CdBeGe2P4 in I-4 | DFT (r2SCAN) | mean Bader charge (Be) 1.61 e | mean Bader charge (Cd) 0.58 e | mean Bader charge (Ge) 0.77 e | mean Bader charge (P) -0.93 e
Zn3Cs4F10 in Cmce | DFT (r2SCAN) | mean Bader charge (Cs) 0.92 e | mean Bader charge (Zn) 1.48 e | mean Bader charge (F) -0.81 e
La2Cu4GaSn3 in P-4m2 | DFT (r2SCAN) | mean Bader charge (La) 1.51 e | mean Bader charge (Cu) -0.44 e | mean Bader charge (Ga) -0.18 e | mean Bader charge (Sn) -0.36 e
Al2CuRh2FeTi2 in P-4m2 | DFT (r2SCAN) | mean Bader charge (Ti) 1.43 e | mean Bader charge (Fe) -0.82 e | mean Bader charge (Rh) -2.23 e | mean Bader charge (Cu) -0.81 e | mean Bader charge (Al) 1.62 e
VMgRbCl6 in C2 | r2SCAN+U+rVV10 | mean Bader charge (Rb) 0.89 e | mean Bader charge (Mg) 1.74 e | mean Bader charge (V) 1.80 e | mean Bader charge (Cl) -0.74 e
Y2Rh4SnGe3 in P-4m2 | DFT (r2SCAN) | mean Bader charge (Y) 1.81 e | mean Bader charge (Rh) -0.97 e | mean Bader charge (Sn) 0.39 e | mean Bader charge (Ge) -0.04 e
MoV2Nb3 in Cmmm | DFT (r2SCAN) | mean Bader charge (Nb) 0.14 e | mean Bader charge (V) 0.19 e | mean Bader charge (Mo) -0.79 e
RhPt2Te6 in C2/m | r2SCAN+rVV10 | mean Bader charge (Pt) -0.44 e | mean Bader charge (Rh) -0.18 e | mean Bader charge (Te) 0.18 e
Mg12Ba2Si7 in P-3 | DFT (r2SCAN) | mean Bader charge (Ba) 1.21 e | mean Bader charge (Mg) 1.52 e | mean Bader charge (Si) -2.95 e
Cu4Zn5Al in C2/m | DFT (r2SCAN) | mean Bader charge (Cu) -0.47 e | mean Bader charge (Zn) 0.09 e | mean Bader charge (Al) 1.44 e
SrBa3O4 in Cmmm | DFT (r2SCAN) | mean Bader charge (Ba) 1.47 e | mean Bader charge (Sr) 1.56 e | mean Bader charge (O) -1.49 e
Ga2Ir4La3 in C2/m | DFT (r2SCAN) | mean Bader charge (La) 1.48 e | mean Bader charge (Ir) -1.25 e | mean Bader charge (Ga) 0.28 e
UNaKBr6 in P-31c | r2SCAN+U | mean Bader charge (K) 0.87 e | mean Bader charge (Na) 0.88 e | mean Bader charge (U) 2.28 e | mean Bader charge (Br) -0.67 e
WO3 in Pm | DFT (r2SCAN) | mean Bader charge (W) 3.16 e | mean Bader charge (O) -1.05 e
PtSO4 in P42/m | DFT (r2SCAN) | mean Bader charge (Pt) 1.04 e | mean Bader charge (S) 4.03 e | mean Bader charge (O) -1.27 e
BiPr2N in P4/nmm | r2SCAN+rVV10 | mean Bader charge (Pr) 1.70 e | mean Bader charge (Bi) -1.60 e | mean Bader charge (N) -1.81 e
CrPa4O10 in P-1 | DFT (r2SCAN) | mean Bader charge (Cr) 1.53 e | mean Bader charge (Pa) 2.85 e | mean Bader charge (O) -1.29 e
Ba3Pt2Zn4 in C2/m | DFT (r2SCAN) | mean Bader charge (Ba) 1.18 e | mean Bader charge (Pt) -1.37 e | mean Bader charge (Zn) -0.20 e
Ba2(C2O4)2·7H2O in C2/c | r2SCAN+rVV10 | mean Bader charge (Ba) 1.71 e | mean Bader charge (H) 0.62 e | mean Bader charge (C) 1.74 e | mean Bader charge (O) -1.28 e
Ni6OF11 in P1 | r2SCAN+U | mean Bader charge (Ni) 1.51 e | mean Bader charge (O) -0.78 e | mean Bader charge (F) -0.75 e
PdNi6V2 in C2/m | DFT (r2SCAN) | mean Bader charge (V) 1.17 e | mean Bader charge (Ni) -0.28 e | mean Bader charge (Pd) -0.67 e
CaIn2Ge2 in P-3m1 | DFT (r2SCAN) | mean Bader charge (Ca) 1.42 e | mean Bader charge (In) 0.38 e | mean Bader charge (Ge) -1.09 e
GaCuLa in C2/m | DFT (r2SCAN) | mean Bader charge (La) 1.38 e | mean Bader charge (Cu) -0.69 e | mean Bader charge (Ga) -0.70 e
SrAg2Ga3 in Cmcm | DFT (r2SCAN) | mean Bader charge (Sr) 1.39 e | mean Bader charge (Ag) -0.44 e | mean Bader charge (Ga) -0.17 e
MgAgYTe3 in P21/m | r2SCAN+rVV10 | mean Bader charge (Ag) 0.01 e | mean Bader charge (Y) 1.85 e | mean Bader charge (Mg) 1.65 e | mean Bader charge (Te) -1.17 e
UAg2LiS4 in P2/m | DFT (r2SCAN) | mean Bader charge (Li) 0.90 e | mean Bader charge (Ag) 0.51 e | mean Bader charge (U) 2.14 e | mean Bader charge (S) -1.02 e
Al4TiSc3 in P4/mmm | DFT (r2SCAN) | mean Bader charge (Sc) 1.28 e | mean Bader charge (Ti) 0.74 e | mean Bader charge (Al) -1.15 e
PuMnNaCl6 in P-31c | r2SCAN+U | mean Bader charge (Na) 0.90 e | mean Bader charge (Mn) 1.46 e | mean Bader charge (Pu) 2.08 e | mean Bader charge (Cl) -0.74 e
NiCoGe2 in Pmc21 | DFT (r2SCAN) | mean Bader charge (Co) -0.14 e | mean Bader charge (Ni) -0.17 e | mean Bader charge (Ge) 0.15 e
K2Sb4O7 in C2/c | DFT (r2SCAN) | mean Bader charge (K) 0.85 e | mean Bader charge (Sb) 1.88 e | mean Bader charge (O) -1.32 e
La2Co2Ge2C in C2/m | DFT (r2SCAN) | mean Bader charge (La) 1.53 e | mean Bader charge (Co) -0.10 e | mean Bader charge (Ge) -0.81 e | mean Bader charge (C) -1.25 e
Ag2ZnCoF6 in P21/c | r2SCAN+U | mean Bader charge (Ag) 0.80 e | mean Bader charge (Zn) 1.52 e | mean Bader charge (Co) 1.55 e | mean Bader charge (F) -0.78 e